Simulation summary

formula	space group	system	theory	remark	result
Cr1 Pb2	P6$_{2}$22	-	r2SCAN	-	density of states within about 0.2 eV of the Fermi level 0.501 states/eV per atom; spin polarisation near the Fermi level 7.92 %; largest spin moment on one atom 4.129 μB
Si3 Sn1	P3m1	under biaxial strain of +1% in the (0001) plane	PBEsol	-	elastic constant C44 35.30 GPa; energy relative to the unstrained cell 2.407 meV/atom; mean in-plane stress, positive in tension 1.593 GPa; Poisson's ratio (Hill average) 0.252; longitudinal speed of sound in a polycrystal 5.860 km/s; transverse speed of sound in a polycrystal 3.376 km/s
cubic Mg$_{2}$Ge	-	-	PBE	without LO-TO splitting	highest zone-center phonon 248 cm⁻¹
C1 Hf1 N2 Zr2	I4/mmm	-	r2SCAN	without LO-TO splitting	highest zone-center phonon 558 cm⁻¹
Ag2 Al1 Sc1	Fm$\bar{3}$m	-	LDA	-	calculated band gap 0.00 eV
kotulskite (PdTe)	P63/mmc	-	PBEsol	without LO-TO splitting	highest zone-center phonon 185 cm⁻¹
KLi3F4	Pm-3m	-	PBEsol	-	shear modulus (Hill average) 29.53 GPa; Young's modulus (Hill average) 74.13 GPa; highest zone-centre vibration of the computed cell 482.1 cm⁻¹; Poisson's ratio (Hill average) 0.255; longitudinal speed of sound in a polycrystal 6.240 km/s; transverse speed of sound in a polycrystal 3.578 km/s
Ca1 Sb2 Zn2	P$\bar{3}$m1	under 1 GPa pressure	PBE	-	density of states within about 0.2 eV of the Fermi level 0.037 states/eV per atom